Simulation summary

[DSH] VNO2F6 (Cmmm), external pressure of 4 GPa: theoretical band gap = 7.82 eV
[LDA (VWN)] GeTe (P3m1): theoretical band gap = 0.00 eV; vs experiment: GeTe (R3m): optical gap 0.8 eV (crystalline, approximate absorption edge, probably Burstein-shifted above the true gap)
[hybrid DFT (HSE06)] MoIr3Al2 (P4/mmm): theoretical band gap = 0.00 eV
[DFT-PBEsol] Y4Rh4Pb3Si (I4mm): theoretical band gap = 0.00 eV
[WC] RhCu2Al2 (P3m1): theoretical band gap = 0.00 eV
[r2SCAN+SOC] Si4Ge3C (Cm): theoretical band gap = 0.00 eV
[HISS+SOC] TiAuIn2 (P4/mmm): theoretical band gap = 0.00 eV
[hybrid DFT (HSE06)] Cs2KRbPt2C4 (Cm), under biaxial strain of -1% in the (010) plane: theoretical band gap = 1.81 eV
[DFT (r2SCAN)] GaAl2P3 (I-4m2), +2.4% uniaxial strain parallel to [001]: theoretical band gap = 1.81 eV
[optB88-vdW] thortveitite-type scandium digermanate, under biaxial strain of +3% in the (100) plane: theoretical band gap = 3.78 eV
[HSE12] TiHfSSe3 (P3m1), external pressure of 1 GPa (remark: doubtful): theoretical band gap = 0.62 eV
[hybrid DFT (HSE06)] TiIr (Cmmm), under biaxial strain of -1.5% in the (001) plane: theoretical band gap = 0.00 eV; vs experiment: unstrained TiIr (phase not stated): band gap 0 eV (a metal, no gap)